DFT results

Crystal & Symmetry & Case & Method & Remark & Result & experiment \\
\hline
GaSn2Bi & I-42d & - & r2SCAN meta-GGA & - & N(E) within ~0.2 eV of EF 0.082 states/eV per atom & - \\
hexagonal ordered Sc2CS0.5Se0.5(11-20) surface & #187 & film thickness 5.2 Å & HSE06 hybrid DFT & - & electron affinity 3.21 eV & - \\
IrIn3 & Cmcm & - & DFT (PBEsol) & - & atomic volume 20.5 Å^3/atom & - \\
NbAu4 & R-3m & (10-11) surface, 10.0 Å film & r2SCAN meta-GGA & - & surface energy 1.12 J/m2 & - \\
orthorhombic ordered Mg0.375Zn0.625O & #42 & In_Mg (site 2 of 2), 1 in every 6 substituted & HSE06+D3(BJ) & - & computed maximum bandgap in the neighbourhood of the Fermi energy 2.452 eV; computed highest occupied to lowest unoccupied eigenvalue gap 0.000 eV & - \\
cubic NbMnCoGa & #216 & Vac_Co^{×}, 32-atom supercell & DFT (PBEsol) & - & average outward movement of the atoms coordinating the defect site -0.081 Å; largest displacement magnitude among host-lattice atoms 0.124 Å & - \\
tetragonal ordered Cs0.5Rb0.5HCl2(100) surface & #97 & film thickness 3.6 Å & DFT (PBEsol) & - & electron affinity 1.60 eV & - \\
InGa2Al2P5 & I-4m2 & (100) surface, 5.9 Å film & DFT-LDA & doubtful: it includes the strain energy of another functional's geometry & surface energy 1.04 J/m2 & - \\
monoclinic Au5Cu4Ga2(001) surface & #12 & film thickness 9.6 Å & r2SCAN meta-GGA & - & N(E) within ~0.2 eV of EF 0.327 states/eV per atom & - \\
monoclinic PdAuAg4 & #12 & - & PET-OMat-S (machine-learned potential) & - & bulk modulus K 104 GPa & - \\
chalcopyrite AgAlTe2 & - & Pt_Ag, 1 in every 8 substituted & optB88-vdW & doubtful: the moment doesn't fit the electron count, so bands are partly filled on this k-mesh & net magnetic moment of the simulation cell (spin only) 0.775 μ_B; max. atomic spin moment ms 0.313 μ_B & - \\
orthorhombic Fr2Ni3S4(110) surface & #69 & film thickness 7.6 Å & HSE06 hybrid DFT & - & magnetization M 0.15 μB per atom & - \\
FeCo2Pt & - & thin film exposing the (100) face, ca. 7 Å thick, outermost iron exchanged for manganese & PBEsol+DMFT & - & computed band gap 0.00 eV & - \\
bixbyite In2O3 & #206 & Cr_In (site 1 of 2), 1 in every 16 substituted & DSH & doubtful & computed maximum bandgap in the neighbourhood of the Fermi energy 3.744 eV & undoped In2O3 (bixbyite, Ia-3): band gap = 2.9 eV \\
Pt5Ni4Cu & P4/mmm & (110) surface, 3.8 Å film & DFT (PBEsol) & - & electron work function 5.51 eV & - \\
Heusler Co2FeSi & - & Pt_Fe, 25% Pt substitution & HSE03 & - & N(E) within ~0.4 eV of EF 0.149 states/eV per atom; spin polarization around the Fermi energy 67.26 %; net magnetic moment of the simulation cell (spin only) 22 μ_B; max. atomic spin moment ms 3.324 μ_B & - \\
tetragonal Ru2NiGeSi2(110) surface & #123 & film thickness 4.2 Å & DFT (PBEsol) & - & surface energy 1.46 J/m2 & - \\
Pd3Cu2In & Cmmm & (010) surface, 18.5 Å film & r2SCAN meta-GGA & - & electron work function 4.51 eV & - \\
Bi5Sb7 & Cm & - & r2SCAN meta-GGA & - & atomic volume 34.0 Å^3/atom & - \\
tetragonal CaCoSi & #129 & - & MS-PBEl & - & N(E) within ~0.2 eV of EF 0.504 states/eV per atom & - \\
Ag6Al & I4/mmm & - & r²SCAN+SOC & - & computed band gap 0.00 eV & - \\
tetragonal NbSi4C5 & #119 & Vac_C^{×} (site 3 of 3), 50-atom supercell & HISS & - & N(E) within ~0.4 eV of EF 0.119 states/eV per atom & - \\
tetragonal Yb2SnGe2 & #127 & Al_Ge, 1 in every 12 substituted & HSE06 hybrid DFT & doubtful: it includes the strain energy of another functional's geometry & substitutional energy 0.56 eV & - \\
Rh2CoAl & - & thin film exposing the (11-20) face, ca. 8 Å thick, outermost aluminum exchanged for nickel & r2SCAN meta-GGA & - & N(E) within ~0.2 eV of EF 0.962 states/eV per atom; spin polarization around the Fermi energy -24.55 %; max. atomic spin moment ms 2.093 μ_B & - \\